AlGaIn3N8Y3 [Cm], uniaxial strain ε = +1.2% along [001] by LDA (remark: doubtful) → hole effective mass (harmonic mean over directions) 1.296 m_e
Al2Br3Cl3Cs2 [Fmm2] by LDA (remark: doubtful) → hole effective mass (harmonic mean over directions) 0.603 m_e
smithsonite (CO3Zn) by GLLB-SC → hole effective mass (harmonic mean over directions) 1.791 m_e
sidorenkite (CMnNa3O7P), uniaxial strain ε = -1% along [001] by PBEsol (remark: doubtful) → hole effective mass (harmonic mean over directions) 1.983 m_e